First-principles data

O loss from MoOCl$_{2}$* to give MoCl$_{2}$* and O* on the Si-terminated (10$\bar{1}$1) facet of hexagonal-phase MoSi$_{2}$ was studied in rev-vdW-DF2, where its Mo-O bond length in the transition state (breaking bond) equals 2.75 Å, its ν$_{imag}$ of the transition state (magnitude, slab frozen) equals 122 cm^-1, its Q$_{ads}$^TS (Bader, net) equals -1.98 e and its ΔZPE‡ (forward) equals -0.02 eV. Within rev-vdW-DF2, the surface reaction MoO$_{2}$Cl$_{2}$_ads → MoOCl$_{2}$_ads + O_ads on Mo(110) with 7.1 × 10¹⁴ cm⁻² of preadsorbed NH (supercell area of 1.12 nm²) (remark: the layer has a lower arrangement that the search missed; the layer rearranges into a higher form than its reference, and a lower one may exist; the search may have missed a lower arrangement of the layer) is found to have a Mo-O bond length in the transition state (breaking bond) of 3.02 Å, a ν$_{imag}$ of the transition state (magnitude, slab frozen) of 36 cm^-1, a Q$_{ads}$^TS (Bader, net) of -2.47 e and a ΔZPE‡ (forward) of -0.01 eV.